| Crystal | Symmetry | Case | Theory | Remark | Surface energy [J/m^2] |
|---|---|---|---|---|---|
| CuPt-ordered GaAs$_{0.5}$Sb$_{0.5}$ | No. 160 | (11$\bar{2}$0)-oriented surface, d$_{slab}$ = 4.2 Å | r²SCAN | doubtful: it includes the strain energy of another functional's geometry | 0.5 |
| TiB | No. 62 | (001)-oriented surface, d$_{slab}$ = 6.7 Å | LDA | - | 3.6 |
| MgCdZnTe3 | P63mc | (10-10) surface, 3.9 Å film | revPBE | doubtful: it includes the strain energy of another functional's geometry | 0.2 |
| rock-salt CsBr | No. 225 | (001)-oriented surface, d$_{slab}$ = 10.8 Å | GGA-PBEsol | - | 0.1 |
| Sn$_{2}$MgO$_{3}$ | No. 11 | (010)-oriented surface, d$_{slab}$ = 6.0 Å | MACE-MPA-0 (machine-learned potential) | - | 0.5 |
| ordered ZnSe$_{0.5}$S$_{0.5}$ | No. 156 | (11$\bar{2}$0)-oriented surface, d$_{slab}$ = 5.8 Å | PET-MAD-S 1.6 (machine-learned potential) | - | 0.5 |
| ZnGeN$_{2}$ | No. 166 | (10$\bar{1}$0)-oriented surface, d$_{slab}$ = 5.1 Å | LDA | doubtful: it includes the strain energy of another functional's geometry | 1.5 |
| TaSi$_{3}$C$_{4}$ | No. 156 | (11$\bar{2}$0)-oriented surface, d$_{slab}$ = 6.3 Å | GGA-PBEsol | - | 2.4 |
| ordered In$_{0.5}$Al$_{0.5}$N | No. 166 | (11$\bar{2}$0)-oriented surface, d$_{slab}$ = 9.2 Å | optB88-vdW | doubtful: it includes the strain energy of another functional's geometry | 1.9 |
| NbO2 | C2/m | (001) surface, 18.9 Å film | GGA-PBEsol | - | 1.0 |
| cubic ScN | - | (110)-oriented surface, d$_{slab}$ = 4.7 Å | GGA-PBE | doubtful: it includes the strain energy of another functional's geometry | 3.0 |
| Al$_{3}$Ag | No. 187 | (11$\bar{2}$0)-oriented surface, d$_{slab}$ = 13.0 Å | PET-MAD-S 1.6 (machine-learned potential) | - | 1.0 |
| Zn$_{2}$NiPd | No. 47 | (110)-oriented surface, d$_{slab}$ = 4.3 Å | GGA-PBE | - | 1.2 |
| Al$_{2}$NP | No. 160 | (11$\bar{2}$0)-oriented surface, d$_{slab}$ = 8.6 Å | MACE-MPA-0 (machine-learned potential) | - | 0.6 |
| MgZn4O5 | I4/mmm | (110) surface, 8.5 Å film | rigid-ion Morse (force field) | - | 1.0 |
| TiSi | No. 65 | (010)-oriented surface, d$_{slab}$ = 8.4 Å | GGA-PBE | - | 1.2 |